Crystal	System	Method	Remark	Atoms-in-molecules (AIM) charge on the As undergoing attack [e]	Bader charge of the leaving arsenic [e]	Bader charge q of the F from the incoming molecule [e]	q_Bader(transferred H) [e]
As₂Se₃ with an amorphous structure	reaction As-As + HF → As-F + H-As of one molecule with one As-As bond, at one 2.57 Å bond picked for a low product, with the attacked As bonded to 2 Se and 1 As, and the leaving As to 2 Se and 1 As at angles of 97° and 98° to the bond, with the molecule beside it, before it reacts	r²SCAN+rVV10	a learned potential made the glass	0.38	0.35	-0.79	0.68